Simulation summary

With r2SCAN on HSE06 geometries, we obtain for Al on Hf's site next to Ta on Hf's site in HfO2 in Pca21 (charge +1, spin 1/2, about C1 symmetry, nucleus: Al with 6 O at 1.91 to 1.99 Å, part of the defect, 1.95 Å from the atom with the most spin) (remark: the electron may be partly the host's own) a ²⁷Al C_Q of 3.04 MHz and a ∫(ρ↑ − ρ↓) dV over the atom's Voronoi cell of -0.009 electrons.